Calculated properties

Compound	Symmetry	Method	Result	experiment
Y3CCl	C2/m, #12	DFT-r2SCAN	density 4.70 g/cm³; E_hull (compound itself excluded from the hull) 98 meV atom⁻¹; cohesive energy (E_coh) 5.22 eV per atom; electronic DOS g(EF) 0.44 per eV per atom	-
Re5RuB2	Amm2, #38	DFT-PBEsol	density 18.07 g/cm³; electronic DOS g(EF) 0.58 per eV per atom	-
V2Mo	P-3m1, #164	DFT-r2SCAN	density 7.82 g/cm³; E_hull (compound itself excluded from the hull) 3 meV atom⁻¹; cohesive energy (E_coh) 5.09 eV per atom; electronic DOS g(EF) 1.06 per eV per atom	-
normal spinel MgGa2O4	-	DFT-r2SCAN	density 5.22 g/cm³; cohesive energy (E_coh) 5.05 eV per atom	density = 5.298 g/cm³ (spinel, X-ray density)
HfZr2TiReOs3	P4mm, #99	DFT-PBEsol	density 14.73 g/cm³; E_hull (compound itself excluded from the hull) 49 meV atom⁻¹; electronic DOS g(EF) 0.51 per eV per atom	-
Cu2Pt4SiB2S10	P2221, #17	DFT-r2SCAN	density 6.54 g/cm³; E_hull (compound itself excluded from the hull) 32 meV atom⁻¹; cohesive energy (E_coh) 4.57 eV per atom	-
BaRe2O6	Pbam	DFT-r2SCAN	density 8.34 g/cm³; E_hull (compound itself excluded from the hull) 34 meV atom⁻¹; cohesive energy (E_coh) 5.84 eV per atom; electronic DOS g(EF) 0.20 per eV per atom	-
ordered GaSb0.25As0.75	P-43m, #215	r2SCAN+rVV10	density 5.42 g/cm³; E_hull (compound itself excluded from the hull) 29 meV atom⁻¹; cohesive energy (E_coh) 3.37 eV per atom	-